Simulation summary

DFT (r2SCAN) run on orthorhombic AlIr₃Sc₂ [Cmmm, no. 65] finished: density = 12.41 g cm⁻³, formation energy ΔEcp relative to the most competing phases = 29 meV atom⁻¹, atomization energy per atom = 6.58 eV/atom, N(EF) = 0.08 per eV per atom
DFT (r2SCAN) run on TiNb4Mo3 [Pmmm] finished: density = 8.72 g cm⁻³, formation energy ΔEcp relative to the most competing phases = 21 meV atom⁻¹, atomization energy per atom = 5.98 eV/atom, N(EF) = 0.94 per eV per atom
DD-RSH-CAM with spin-orbit coupling run on β-GaLiO₂ finished: theoretical electronic band gap = 7.2 eV [lab value: band gap 5.6 eV (orthorhombic)]
DFT (r2SCAN) run on tetragonal W₃P [I4̄2m, no. 121] finished: K0 = 309 GPa
Boltzmann equation in the hybrid HSE06 run on monoclinic ZnLi₂F₄ [C2/m, no. 12] finished: wave-like tunneling fraction of κL at room temperature from the Boltzmann transport equation with HSE06 = 9.20 %, κL,max/κL,min at room temperature (HSE06, BTE) = 1.74, phonon thermal conductivity κph in the direction where it is lowest, from the Boltzmann equation with HSE06 at room temperature = 3.63 W/m-K, mode-averaged relative phonon linewidth ⟨Γ/ω⟩ (HSE06 + BTE, 300 K) = 5.19 %, directionally averaged HSE06 κL at room temperature = 4.9 W/m-K
r2SCANh, of the electrons alone, at long wavelengths run on monoclinic MgCu₂SiSe₂S₂ [C2, no. 5] finished: optical birefringence = 0.048, n = 2.458
r2SCAN, with independent particles run on rhombohedral Al₃MnTa₂ [R3̄m, no. 166], gap: HSE06 finished: absorber thickness for OD = 3 at λ = 193 nm = 52 nm, film n at 193 nm = 2.39, Im(ñ) of the film at 193 nm = 1.97
r2SCAN+rVV10 run on Ba2MgS3 [Pnma] finished: formation energy = -2.2 eV/atom
DFT (r2SCAN) run on Bi2IrO6 [P42/mnm] finished: formation energy = -1.0 eV/atom
DFT (r2SCAN) run on Zn4O3Se [I-42m], (110) surface finished: E_surf = 0.7 J m⁻²
r2SCAN+DMFT at 600 K with no U on the anions and a fixed double counting, paramagnetic, from the conductivity under 0.5 eV run on tetragonal Cr₂CuO₄ [I4₁/amd, no. 141], double counting: fixed, kelvin: 600, wavelength: 200 (remark: as a metal, which may be false) finished: ħω_p (DMFT, σ(ω) integrated from 0 to 0.5 eV) = 1.97 eV
HSEsol run on Mg4Mo2O9 [P-3c1] finished: cell volume per atom = 10 A^3/atom
r2SCAN+rVV10 run on tetragonal BiSnGa [I4mm, no. 107] finished: density = 8.68 g cm⁻³, formation energy ΔEcp relative to the most competing phases = 185 meV atom⁻¹, atomization energy per atom = 2.83 eV/atom, N(EF) = 0.43 per eV per atom
r2SCAN+rVV10 run on MnP-type ZrTe finished: formation energy = -1.0 eV/atom
DFT (r2SCAN) run on orthorhombic Nb₂Mg₃O₈ [Cmce, no. 64] (remark: without LO-TO splitting) finished: highest optical phonon frequency at Γ = 872 cm-1
r2SCAN+U run on orthorhombic VTi₂O₅ [Cmcm, no. 63] finished: shear modulus = 74 GPa, elastic modulus = 197 GPa